DFT results

We ran r²SCAN on Ni2VGa (P4/mmm) and found that its saturation magnetization is 0.54 T and its spin polarization at EF is 30 %.
We ran HSE06 on Fe2(SeO3)3 (ferric selenite) (P63/m, No. 176) and found that its calculated VBM–CBM gap is 3.66 eV.